Simulation summary

* RhCuTe4 [P2/m]: LDA theoretical energy gap 0.00 eV
* ZnCuO2 [P4/mmm]: r2SCAN+D3(BJ) theoretical energy gap 0.00 eV
* NbTi2Mo5 [I4/mmm]: HISS theoretical energy gap 0.00 eV
* Ti2MoAl5 [Pmmm]: SCAN theoretical energy gap 0.00 eV
* Zr3TiS8 [R-3m]: LDA (VWN) theoretical energy gap 0.38 eV
* RhNiCu6 [P4/mmm]: HSE06 theoretical energy gap 0.00 eV
* Zn2CdS2Se [P3m1]: HSE06 (remark: doubtful) theoretical energy gap 0.26 eV
* Hf3Ge3N8 [R-3m], -1.5% (11-20) biaxial strain: optB86b-vdW theoretical energy gap 1.32 eV
* MgCdZn2O4 [I-4m2], +3% biaxial strain in the (001) plane: LDA theoretical energy gap 0.57 eV
* TaHfW3 [I4mm], on the lattice of TaNbW3: HSE06 theoretical energy gap 0.00 eV
* CsNaCdTe2 [I-4m2]: HSE06 theoretical energy gap 1.97 eV
* Mg3Hg2Se5 [I-4m2]: HSE06 theoretical energy gap 1.42 eV
* Al2PAs [P-4m2], pressurized to 4 GPa: MS1 theoretical energy gap 1.63 eV
* Mg2ZnAs2 [P3m1], under biaxial strain of -2.25% in the (0001) plane, other dimensions fixed: LDA theoretical energy gap 0.45 eV
* CaNiZnAl2 [I4mm]: HSE06 theoretical energy gap 0.00 eV
* BeCd2Zn2Te5 [R3m]: HSE06 theoretical energy gap 1.82 eV
* GaAl3BAs5 [R3m], -0.75% (0001) biaxial strain: HSE06 theoretical energy gap 1.03 eV
* Hf3RuGa2 [P4/mmm]: HSE06 theoretical energy gap 0.00 eV
* GaBr [C2/m]: HSE06+D3(BJ) theoretical energy gap 1.13 eV
* Sn2SeS3 [R-3m], -1.2% (0001) biaxial strain: HSE06 theoretical energy gap 1.60 eV
* LaAuS2 [C2/m]: GW (G0W0 from r2SCAN) theoretical energy gap 2.69 eV
* Ag2HgGeTe4 [I-4]: HSE06 theoretical energy gap 0.58 eV
* Sc4InGaN2 [P-6m2]: HSE06 theoretical energy gap 0.00 eV
* SrYInSnO6 [R3]: evGW0@r2SCAN theoretical energy gap 4.33 eV